the reaction Sc(Me-amd)3* → Sc(Me-amd)2* + Me-amd* on Al/Sc-terminated Al3Sc(111) precovered with 2.5 CH3CH(CH2)CH3 per nm² (2.03 nm² cell, Me-amd: N,N'-dimethylacetamidinate) was studied in harmonic transition-state theory on RPBE//rev-vdW-DF2 (remark: may be too fast, as any rise to the separated fragments isn't counted; the reactant is unbound in this method, so this means little), where its log10 kf(200 °C) in s⁻¹ equals 3.2, its log10 kf(300 °C) in s⁻¹ equals 4.9 and its log10 kf(400 °C) in s⁻¹ equals 6.1. Within harmonic transition-state theory on r²SCAN+rVV10//rev-vdW-DF2, the dissociation of adsorbed ZnI into adsorbed Zn and I on Mo(110) (remark: the same calculation in rev-vdW-DF2 missed its lab check on barriers; a bond is so stretched that an adsorbate may be little more than its pieces) is found to have a log10 kf(200 °C) in s⁻¹ of 11.8, a log10 kf(300 °C) in s⁻¹ of 11.9 and a log10 kf(400 °C) in s⁻¹ of 11.9. the reaction CH2CHCHCH2* → CH2CHCHCH* + H* on Si-terminated hexagonal MoSi2(10-11) was studied in harmonic transition-state theory on optB88-vdW//rev-vdW-DF2 (remark: the same calculation in rev-vdW-DF2 missed its lab check on barriers), where its log10 kf(200 °C) in s⁻¹ equals 5.1, its log10 kf(300 °C) in s⁻¹ equals 6.4, its log10 kf(400 °C) in s⁻¹ equals 7.2, its log₁₀(k_−1/s⁻¹), reverse step, per site with θ = 1 for each reacting adsorbate, T = 300 °C equals 4.9 and its log10 of the reaction probability per incident gas molecule at 300 °C equals 0.0. the reaction Al(Me-amd)I* → Al(Me-amd)* + I* on Al-terminated NiAl(100) (Me-amd: N,N'-dimethylacetamidinate) was studied in harmonic transition-state theory on optB88-vdW//rev-vdW-DF2 (remark: the same calculation in rev-vdW-DF2 missed its lab check on barriers), where its log10 kf(200 °C) in s⁻¹ equals 7.4, its log10 kf(300 °C) in s⁻¹ equals 8.3, its log10 kf(400 °C) in s⁻¹ equals 9.0 and its log₁₀(k_−1/s⁻¹), reverse step, per site with θ = 1 for each reacting adsorbate, T = 300 °C equals 7.0. SiH₃Cl* → SiH₃* + Cl* over RuSi(110) in the CsCl structure type, Ru/Si-terminated, carrying 2.1 TMM/nm² (0.97 nm² cell, tmm: trimethylenemethane) was studied in harmonic transition-state theory on r²SCAN+rVV10//rev-vdW-DF2 (remark: the same calculation in rev-vdW-DF2 missed its lab check on clean surfaces' barriers; it may split as it lands; the barrier may be too high, as the path starts above the reactants' lowest state; the path may rise further; only an estimate, as no saddle converged), where its log10 kf(200 °C) in s⁻¹ equals 4.1, its log10 kf(300 °C) in s⁻¹ equals 5.6 and its log10 kf(400 °C) in s⁻¹ equals 6.6. Within harmonic transition-state theory on RPBE//rev-vdW-DF2, the reaction RuCp2* + H* → Ru(Cp)* + CpH* on Al/Ru-terminated RuAl(110) (remark: the path may rise further; a lower path, on which other bonds change too, may exist; only an estimate, as no saddle converged) is found to have a log10(kf/s⁻¹) at 200 °C, per site at unit coverages of -4.2, a log10(kf/s⁻¹) at 300 °C, per site at unit coverages of -1.4, a log10(kf/s⁻¹) at 400 °C, per site at unit coverages of 0.6 and a log₁₀(k_−1/s⁻¹), reverse step, per site with θ = 1 for each reacting adsorbate, T = 300 °C of -8.8. Within harmonic transition-state theory on r²SCAN+rVV10//rev-vdW-DF2, the reaction ZrCp2* → Zr(cyclo[CCHCHCHCH])(Cp)* + H* on Al-terminated D023-ZrAl3(110) (remark: the same calculation in rev-vdW-DF2 missed its lab check on barriers) is found to have a log10 kf(200 °C) in s⁻¹ of 3.5, a log10 kf(300 °C) in s⁻¹ of 5.1 and a log10 kf(400 °C) in s⁻¹ of 6.1. H transfer from adsorbed C₂H₂ to the Si/Ti-terminated C54-TiSi₂(131) surface (unit cell with a < b < c) to give CHC* and H* was studied in harmonic transition-state theory on rev-vdW-DF2 (remark: this method missed its lab check on barriers), where its log10 kf(200 °C) in s⁻¹ equals 1.3, its log10 kf(300 °C) in s⁻¹ equals 3.4, its log10 kf(400 °C) in s⁻¹ equals 5.0, its log₁₀(k_−1/s⁻¹), reverse step, per site with θ = 1 for each reacting adsorbate, T = 300 °C equals 6.7 and its log10 of the reaction probability per incident gas molecule at 300 °C equals 0.0.